trigonal Nb2SSeTe2 (space group P3m1) was studied in r2SCAN meta-GGA (remark: doubtful: it includes the strain energy of another functional's geometry), where its formation energy equals -0.81 eV per atom.

Within TPSS, tetragonal SrCo2As2 (space group I4/mmm) is found to have a density of states within about 0.4 eV of the Fermi level of 0.678 states/eV per atom, a spin polarisation near the Fermi level of 20.07 % and a largest spin moment on one atom of 0.544 μB.